Computed values

## Ti3GeO7 (space group P2_1/m)
r²SCAN+U results
hole mass (along b): 1.2 m_e
hole mass (along a): 2.7 m_e

## Sr6CdSn(BO3)6 (space group R-3)
DFT-r2SCAN results
hole mass (in the ab plane): 9.6 m_e
hole mass (along c): 14 m_e

## Ca2(SO4)2·H2O (space group C2)
DFT-r2SCAN results
hole mass (at 19° from the normal to the ab plane): 24 m_e
hole mass (along b): 29 m_e
hole mass (at 19° from a): 33 m_e

## Cs3ZnH5 (space group I4/mcm)
DFT-r2SCAN results
hole mass (in the ab plane): 0.94 m_e
hole mass (along c): 0.69 m_e

## C14H8O2 (space group P21/c)
r²SCAN+rVV10 results
hole mass (along b): 3.8 m_e
hole mass (at 3° from c): 10 m_e

## C6H11Cl3O2 (space group P2_1)
r²SCAN+rVV10 results
hole mass (along b): 11 m_e
hole mass (at 18° from a): 14 m_e
hole mass (at 18° from the normal to the ab plane): 29 m_e

## Ba3CaCo2O8 (space group P-3m1)
r²SCAN+U results
hole mass (in the ab plane): 4.6 m_e
hole mass (along c): 7.1 m_e

## Ir2Cd3H12 (space group P1)
DFT-r2SCAN results
hole mass (at 7° from a): 0.37 m_e
hole mass (at 10° from [1−1−1]): 0.81 m_e
hole mass (at 32° from the normal to the ac plane): 3.3 m_e

## Rb6AuBr2Cl3 (space group C2/m)
r²SCAN+rVV10 results
hole mass (along b): 1.2 m_e

## Hg(OH)F (space group P2_12_12_1)
DFT-r2SCAN results
hole mass (along c): 1.8 m_e
hole mass (along b): 1.9 m_e
hole mass (along a): 2.8 m_e

## YMgFe2O6 (space group P1)
r²SCAN+U results
hole mass (at 11° from the normal to the ac plane): 1.2 m_e
hole mass (at 11° from a): 1.3 m_e

## CaGeS2 (space group Pmn21)
DFT-r2SCAN results
hole mass (along c): 0.24 m_e
hole mass (along a): 0.45 m_e
hole mass (along b): 14 m_e

## C12H12CdN12 (space group P-1)
r²SCAN+rVV10 results
hole mass (at 2° from b): 8.8 m_e

## Ti3O5 (space group Cmc21)
r²SCAN+U results
hole mass (along a): 2.4 m_e
hole mass (along c): 8.7 m_e

## Sr2YCo2GaO7 (space group Ima2)
r²SCAN+U results
hole mass (along c): 0.73 m_e
hole mass (along b): 1.3 m_e

## ZnAl2Se2S2 (space group C2)
DFT-r2SCAN results
hole mass (along a): 0.44 m_e
hole mass (along b): 3.9 m_e
hole mass (normal to the ab plane): 8.6 m_e

## BiPaTe4 (space group P2/m)
r²SCAN+rVV10 results
hole mass (along b): 0.52 m_e
hole mass (at 5° from [101]): 0.59 m_e
hole mass (at 7° from [10−1]): 3.5 m_e

## CsAlH4 (space group Pnma)
DFT-r2SCAN results
hole mass (along b): 3.5 m_e
hole mass (along c): 6.5 m_e
hole mass (along a): 8.1 m_e

## CaAg(CO3)2 (space group C2/c)
DFT-r2SCAN results
hole mass (at 4° from the normal to the ab plane): 1.3 m_e
hole mass (at 4° from a): 3.2 m_e
hole mass (along b): 4.6 m_e

## In2F3 (space group P-1)
DFT-r2SCAN results
hole mass (at 22° from [11−1]): 0.30 m_e
hole mass (at 12° from [111]): 2.7 m_e
hole mass (at 6° from [1−10]): 5.8 m_e

## Ba3SrCa2W2O12 (space group P1)
DFT-r2SCAN results
hole mass (at 19° from [1−10]): 3.9 m_e
hole mass (at 20° from [11−1]): 4.2 m_e
hole mass (at 5° from [011]): 5.9 m_e

## Rb4AgCu3F12 (space group I4/mmm)
DFT-r2SCAN results
hole mass (in the ab plane): 9.1 m_e
hole mass (along c): 0.21 m_e

## AuScTe2 (space group P2_1/c)
r²SCAN+rVV10 results
hole mass (along b): 0.32 m_e
hole mass (at 14° from the normal to the ab plane): 0.92 m_e
hole mass (at 14° from a): 2.0 m_e

## NiPd(BO3)2 (space group R-3)
r²SCAN+U results
hole mass (in the ab plane): 3.9 m_e
hole mass (along c): 1.8 m_e

## BaPbMnS3 (space group Cmcm)
r²SCAN+rVV10 results
hole mass (along c): 0.36 m_e
hole mass (along a): 2.0 m_e
hole mass (along b): 2.6 m_e

## NpHfN2Te (space group P2_1/m)
DFT-r2SCAN results
hole mass (along b): 0.33 m_e
hole mass (at 7° from [101]): 0.92 m_e
hole mass (at 13° from [10−1]): 6.4 m_e

## NaLi2Np3S6 (space group C2/m)
DFT-r2SCAN results
hole mass (along b): 0.42 m_e
hole mass (at 18° from [101]): 1.7 m_e
hole mass (at 23° from [10−1]): 34 m_e

## AgNiIrF6 (space group P-31c)
r²SCAN+U results
hole mass (in the ab plane): 9.5 m_e
hole mass (along c): 5.9 m_e

## Y2NpPuO8 (space group Pmmm)
DFT-r2SCAN results
hole mass (along c): 0.49 m_e
hole mass (along a): 2.1 m_e
hole mass (along b): 49 m_e

## Sr2CrBr6 (space group P21/c)
r²SCAN+U+rVV10 results
hole mass (along b): 5.5 m_e
hole mass (at 19° from a): 14 m_e
hole mass (at 19° from the normal to the ab plane): 38 m_e

## RbPbBr2Cl (space group I4/mcm)
r²SCAN+rVV10 results
hole mass (in the ab plane): 0.30 m_e
hole mass (along c): 0.28 m_e

## ScInSnF6 (space group P3m1)
r²SCAN+rVV10 results
hole mass (in the ab plane): 7.4 m_e
hole mass (along c): 4.6 m_e